Simulation summary

Formula & Space group & System & Theory & Result \\
\hline
monoclinic TiW$_4$ & C2/m & - & PBE & shortest interatomic contact 2.727 Å \\
ordered W$_{0.5}$Mo$_{0.5}$ & - & (001) film, approx. thickness: 9 Å, orientation: {110} (parent cubic basis), substitution: Nb for outermost Mo & PBE & mean distance to the closest neighbouring atom 2.690 Å; thickness t measured between outermost atomic centres 6.862 Å; first-neighbor distance from a substitutional site to the film's host atoms 2.752 Å \\